DFT results

formula  space group  system  functional  remark  result  measured
MgHg3Se3Te  Pmm2  -  DFT-LDA  -  cell volume per atom 28.6 Å³ per atom  -
cubic cesium lead bromide Cs2PbBr6  Fm-3m  -  r2SCANh  -  calculated Eg (direct) 1.286 eV  -
orthorhombic scandium ruthenium rhodium boride ScRu2RhB2  Cmmm  -  PET-OMat-S (machine-learned potential)  without LO-TO splitting  highest-frequency Γ mode without LO–TO splitting 654 cm⁻¹  -
cubic Ca-Ag-Sn compound Ca2AgSn  Fm-3m  -  DFT-LDA  -  cell volume per atom 24.4 Å³ per atom  -
CuAu-ordered In0.5Ga0.5P  -  uniaxial strain ε = +1% along [001]  HSE  -  calculated bandgap 1.77 eV  unstrained In0.5Ga0.5P (phase not stated): band gap = 1.8 eV
ZrWAg  P4/nmm  -  PET-OMAD-S (machine-learned potential)  -  elastic constant C44 78.89 GPa; Poisson's ratio (Voigt–Reuss–Hill average) 0.351; longitudinal wave velocity of the polycrystalline aggregate 4.230 km/s; polycrystalline transverse sound velocity 2.024 km/s; Debye temperature from elastic wave velocities 259.4 K  -
TiW  Cmmm  -  PET-OMAD-S (machine-learned potential)  -  cell volume per atom 15.6 Å³ per atom  -
hexagonal KIBr2  P63/mmc  -  HSE  -  calculated bandgap 2.93 eV  -